Simulation summary

r²SCAN-D4//ωB97X-D3(BJ) gives the gas-phase dissociative ionization e⁻ + ZrCp2Me2 → ZrCp2Me + CH3⁺ + 2 e⁻ (remark: not checked against measurements) a reaction threshold energy from thermochemistry at 0 K of 12.57 eV.
CCSD(T)//ωB97X-D3(BJ) gives the reaction RuO$_{2}$Br$_{2}$(g) + e⁻ → RuOBr$_{2}$⁺(g) + O(g) + 2e⁻ (remark: not checked against measurements; some of this molecule's thresholds have a large triples correction) a reaction threshold energy from thermochemistry at 0 K of 13.42 eV.